Calculated properties

gaseous c-C4H7F (name: fluorocyclobutane) was studied in G0W0@ωB97X-D3(BJ)//ωB97X-D3(BJ) (remark: not checked against measurements), where its ionisation energy of occupied level 11, counted from the highest, degenerate levels grouped equals 21.8 eV, its ionisation energy of occupied level 12, counted from the highest, degenerate levels grouped equals 22.1 eV, its ionisation energy of occupied level 13, counted from the highest, degenerate levels grouped equals 26.9 eV and its ionisation energy of occupied level 14, counted from the highest, degenerate levels grouped equals 37.0 eV.